Computed values

With LAK on r2SCAN geometries, we obtain for cubic SrTiO3 (Pm-3m) with Hf on 6.25% of the Ti sites (1.0×10²¹ cm⁻³) (periodic array of neutral dopants, at the undoped r2SCAN lattice, no spin-orbit coupling) (remark: not checked against measurements; forms that distort the whole host were lower) a band velocity relative to the undoped band's (corrected for the array's band folding, conduction band, at the level that one electron per dopant would reach) of 1, a spectral weight kept by the unfolded band (conduction band, at the level that one electron per dopant would reach) of 79 %, a share of the band on Hf (conduction band, at the level that one electron per dopant would reach) of 1.1 % and a share of the band on the replaced atom before doping (conduction band, at the level that one electron per dopant would reach) of 6.1 %.
Calculations on an In atom (bonded to 5 O; to 6 O without the defect; 2.50 Å from the defect) at an O vacancy holding two H (charge +2; as one H on metal and a hydroxyl; the missing O was bonded to 2 In and 1 Zn; nearest metals Zn at 1.9 Å, In at 2.3 Å, In at 2.5 Å, Zn at 2.7 Å and In at 3.4 Å) in amorphous indium-zinc oxide (5:1 In:Zn) with HSE06 on r2SCAN geometries (remark: such values missed their lab check, which had only other elements; a learned potential made the glass) yield a quadrupole coupling C_Q of ¹¹⁵In of -250 MHz.
Calculations on a single rhodium adatom at a close-packed step of Au(100) with transition-state theory on r2SCAN+rVV10 (remark: this method missed its lab check on barriers; the adatom is metastable, as it's lower once it enters or rearranges the surface; functionals disagree on its spin) yield a rate per path of hopping on the terrace (25 °C) of 3e-06 s⁻¹, a rate per path of hopping on the terrace (100 °C) of 0.013 s⁻¹, a rate per path of hopping on the terrace (250 °C) of 190 s⁻¹ and a rate per path of hopping on the terrace (400 °C) of 37000 s⁻¹.
Calculations on Pca2₁ ZrO2 with 6.25% Sn on the cation sites ((111) layer strained biaxially by 0%, random alloy modelled by a single Zr30Sn2O64 SQS, no domain walls, long axis as 1 and polarization direction as 3, fluorite taken as the nonpolar reference) with DFT (LDA) (remark: not checked against measurements) yield an elastic constant C11 of 381 GPa, an elastic constant C22 of 387 GPa, an elastic constant C33 of 367 GPa, an elastic constant C23 of 128 GPa, an elastic constant C13 of 116 GPa and an elastic constant C12 of 156 GPa.
Calculations on Si diffusion along the coincidence interface of Cu(111) with β-Si3N4(0001) (matched at 9:1 surface cells, rotated by 0°, Si3N4 strained by -0.3% and -0.3%) with DFT-PBEsol (remark: the same calculation in r2SCAN missed its lab check; an idealized interface; may depend on the cell's width) yield a migration barrier of the Si interstitial or interstitialcy (along [-101]) of 2.03 eV and a migration barrier of the Si interstitial or interstitialcy (along [1-21]) of 2.03 eV.
Calculations on a freestanding 1.11 nm thick membrane with (0001) surface orientation, made of molybdenum phosphide [P-6m2, #187] (7 atomic layers thick, Mo-terminated top and bottom, top side covered with 5.5 ordered Cl adatoms per nm²) with DFT-r2SCAN yield a height of Cl above the film's highest atom of 1.82 Å and a shortest distance from adsorbed Cl to Mo of 2.53 Å.
Calculations on an ordered monolayer of the thiol C10H5F17S (R-SH → RS* + ½ H2, R = 1H,1H,2H,2H-perfluorodecyl) on clean NiAl(110) (molecular coverage 2.89 nm⁻², 1 per periodic cell) with rev-vdW-DF2 (remark: not checked against measurements) yield a reaction energy per molecule (from the uncoated surface and the gas, negative if favourable) of -1.73 eV, a reaction energy per area (from the uncoated surface and the gas, negative if favourable) of -5.0 eV/nm² and a work function of the uncoated surface of 4.92 eV.
With HISS, we obtain for V_N near the Al2O3/Al0.25Ga0.75N(0001) interface (0.9 Å into Al0.25Ga0.75N from interface 2, N-polarity (000-1) face of Al0.25Ga0.75N touching Al2O3, 1 bonds to Al and 3 to Ga) (remark: one site in one model; a metastable level in HSE06; the same calculation in HSE06 missed its lab check) a transition level above valence band of Al0.25Ga0.75N (+2/+1) of 1.44 eV.
With r2SCAN-D4/SMD//B3LYP-D4, we obtain for the aqueous cleavage of the B-O bond of B(OH)2-OSi(OH)3 (a cluster model of borosilicate glass) by water (4 further explicit waters, in pure water, associative path) (remark: this method missed its lab check) a Gibbs energy barrier at 25 °C (largest rise from the reactants or any minimum reached first) of 41.7 kJ/mol and a log10 of the Eyring rate per bond in s⁻¹ (25 °C, in pure water) of 5.5.
With r2SCAN+rVV10, we obtain for HCOOH on Ge(100)-(2×1) with each dimer atom capped by a single Cl (molecular adsorption, coverage 0.78 nm⁻²) a net Bader charge on the adsorbate of -0.03 e and a vacuum level shift on adsorption of -0.33 eV.
With DFT-r2SCAN, we obtain for a Si vacancy near the interface of SiO2 on 4H-SiC(1-100) (2.1 Å into the 4H-SiC from interface 2, at a site bonded to 4 C) (remark: one site in one model; a metastable level in HSE06; the defect moves or rebonds away from this site; includes a wider rearrangement of the stack; the same calculation in HSE06 missed its lab check) a transition level above valence band of 4H-SiC (0/-1) of 2.22 eV.
With binary-encounter-Bethe (BEB) theory on G0W0 levels//ωB97X-D3(BJ), we obtain for gaseous SiCl2(OiPr) (name: dichloro(isopropoxo)silicon) (remark: not checked against measurements) an electron energy at the peak of the ionization cross section of 73 eV.
Calculations on Rh(EtCp)(chd) adsorbed on Rh(211) precovered with 7.9 NH per nm² (1.78 nm² cell, chd: 1,3-cyclohexadiene) with RPBE//rev-vdW-DF2 (remark: the same calculation in rev-vdW-DF2 missed its lab check on clean surfaces; an adsorbate's ring lies on the surface, and has nearly left its metal; it binds differently on the clean surface) yield a change in adsorption energy from the clean surface (positive if weaker) of 1.26 eV.
Calculations on Bi on Se's site in orthorhombic Sb2Se3 [Pnma] (on the 4c site with 3 Sb neighbours at a mean 2.87 Å, with the pure elements as reservoirs) with DFT-HSE06 (remark: a lower state may be missing; not checked against measurements) yield a formation energy with Fermi level in mid gap of 1.19 eV, a most stable charge with Fermi level in mid gap of 1 e and a formation energy with Fermi level at valence band top (charge +1) of 0.46 eV.
Calculations on a N antisite on the B site in hexagonal boron nitride (at the measured lattice, charge +1, spin 1/2, about D3h symmetry, nucleus: N with 3 B at 1.42 to 1.46 Å, 2.89 Å from the atom with the most spin, mean of 3 alike) with PBEsol on HSE06 geometries yield an isotropic ¹⁴N hyperfine coupling a of 0.47 MHz, an axial ¹⁴N hyperfine coupling b (A∥ = a + 2b) of 1.55 MHz, a quadrupole coupling eQVzz/h of ¹⁴N of 0.05 MHz and a net spin on the atom (in its Voronoi cell) of 0.029 electrons.
With rev-vdW-DF2, we obtain for Si2H6* dissociation to 2 SiH3* on NiSi(111) (mixed Ni/Si termination) with a CO coverage of 8.6 nm⁻² (cell cross-section 1.16 nm^2) (remark: this method missed its lab check on clean surfaces' barriers; the saddle has no imaginary mode on a rigid slab; the surface itself rearranges; the layer rearranges into a higher form than its reference, and a lower one may exist; DFT didn't follow the whole path; it binds differently on the clean surface) an energy of the transition state less that on the clean surface, both relative to the gas of 1.49 eV.
Calculations on gaseous IrCp(CO)(NCMe) (name: (acetonitrile)(carbonyl)(cyclopentadienyl)iridium) with binary-encounter-Bethe (BEB) theory on G0W0 levels//ωB97X-D3(BJ) (remark: not checked against measurements) yield an electron-impact ionization rate coefficient (Maxwellian electrons, kT = 2 eV) of 1.5e-15 m³/s, an electron-impact ionization rate coefficient (Maxwellian electrons, kT = 3 eV) of 8.7e-15 m³/s, an electron-impact ionization rate coefficient (Maxwellian electrons, kT = 5 eV) of 4.6e-14 m³/s and an electron-impact ionization rate coefficient (Maxwellian electrons, kT = 10 eV) of 2.1e-13 m³/s.
Calculations on the H_i-O_i defect pair in cobalt [Fm-3m, #225] (108-site supercell, H–O distance 4.31 Å, no shared host neighbors, H coordinated by 6 Co and O by 6 Co) with DFT-r2SCAN yield a magnetic moment of H of 0.02 μB and a magnetic moment of O of 0.17 μB.
With rev-vdW-DF2, we obtain for decomposition of adsorbed COH to adsorbed OH and adsorbed atomic carbon on the Ir(100) surface (remark: not checked against measurements) a reaction energy (each species adsorbed separately) of -0.17 eV.
Calculations on the etch step (*N)(*O)2Si(NH2) + H2O(g) → (*O)2Si(NH2)(OH) + *NH (H2O breaking the Si-N back bond) on amorphous Si2N2O with surface concentrations [NH2] = 1.7 nm⁻², [OH] = 3.4 nm⁻² and [NH] = 3.4 nm⁻² (Si center, neighbors before reaction O (1.63 Å), O (1.64 Å), N (1.71 Å) and N (1.72 Å), scission of the 1.72 Å bond, 1.18 nm² cell) with rev-vdW-DF2//r2SCAN+rVV10 (remark: not checked against measurements; one patch of a glass that a learned potential made; one site of one small amorphous model; the surface is metastable, as it has a lower form) yield an adsorption energy before reaction (negative if bound) of -0.85 eV and a reaction energy (from the separated reactants to the product, at the best site found) of 0.02 eV.
With LAK on r2SCAN geometries, we obtain for C-substituted BAs (F-43m, B-site dopant fraction 6.25%, dopant concentration 2.3×10²¹ cm⁻³) (non-SOC calculation, ordered array of neutral impurities, host at its undoped r2SCAN lattice constants) (remark: the same calculation in HSE06 missed its lab check) an optical effective mass (undoped host with as many electrons in rigid bands) of 0.419 m_e and a unscreened plasma energy (undoped host with as many electrons in rigid bands) of 2.74 eV.
With DFT-r2SCAN, we obtain for the N-S pair (N(O)–S(O)) in monoclinic gallium oxide (charge +3, at a 3-fold site of O, C1 symmetry, atom: the defect's N, with 1 S and 3 Ga as neighbours) a single-atom (Einstein) wavenumber (stiffest axis, with all other atoms held) of 774 cm-1, a single-atom (Einstein) wavenumber (middle axis, with all other atoms held) of 604 cm-1 and a single-atom (Einstein) wavenumber (softest axis, with all other atoms held) of 451 cm-1.
With r2SCAN molecular dynamics, we obtain for a knocked-on antimony atom in antimony telluride (Bi2Te3-type, 6 Te nearest neighbours, 140 atoms, 0 K, lattice fixed at r2SCAN+rVV10, PKA launched about 3° off [10-10], 42° away from a bonded neighbour, passing 2.1 Å from the Te atom lying 2.4 Å ahead, one run with an 9.95 eV PKA) a kinetic energy of the struck atom (at 77.86 fs) of 3.44 eV, a kinetic energy of the struck atom (at 119.68 fs) of 0.67 eV, a kinetic energy of the struck atom (at 170.38 fs) of 0.23 eV, a kinetic energy of the struck atom (at 260.38 fs) of 0.18 eV, a kinetic energy of the struck atom (at 387.88 fs) of 0.14 eV and a kinetic energy of the struck atom (at 575.38 fs) of 0.06 eV.
With DD-RSH-CAM, we obtain for substitutional Pt on the Si site in zircon-type hafnium silicate an emission width at 300 K (electron capture at charge 0) of 0.89 eV.